α-Al2O3 (R-3c), Ge on Al's site next to interstitial H
functional: PBE0
(+2/0) charge transition level above the VBM: 4.96 eV
(0/−1) charge transition level above the VBM: 6.19 eV
(−1/−2) charge transition level above the VBM: 6.40 eV

BeSnAsP (#24), Sn-site Sb
functional: r2SCAN with HSE06 band edges
remark: further charges may be stable
(+1/0) charge transition level above the VBM: 0.96 eV
(+1/0) charge transition level below the CBM: 0.42 eV

β-gallium oxide, H at an interstitial site complexed with Ga-site Be
functional: DFT-HSE06
(+1/0) charge transition level above the VBM: 0.56 eV
(+1/0) charge transition level below the CBM: 3.63 eV

B-tantalum pentoxide, N at an interstitial site
functional: r2SCAN with HSE06 band edges
(0/−1) charge transition level above the VBM: 2.92 eV
(0/−1) charge transition level below the CBM: 1.77 eV
(−1/−3) charge transition level above the VBM: 3.58 eV
(−1/−3) charge transition level below the CBM: 1.11 eV